Computed values

ωB97M-V//r²SCAN+rVV10 run on α-cristobalite SiO2(101) with 4.9 single silanols per nm², reaction O-BiCl2* + Sb(SiMe3)3 → O-BiCl(Sb(SiMe3)2)* + SiMe3Cl (ligand swap with a co-reactant; following O-H* + BiCl3 → O-BiCl2* + HCl; the grafted Bi is bonded to one O of the surface), 1.63 nm² cell (remark: not checked against measurements) finished: E_ads before reaction (negative = bound) = -1.15 eV, reaction energy ΔE, separated reactants → separated products = -1.02 eV, ΔE_rxn from the separated reactants to the adsorbed products, prior to desorption = -1.29 eV, energy required to desorb the gaseous product = 0.27 eV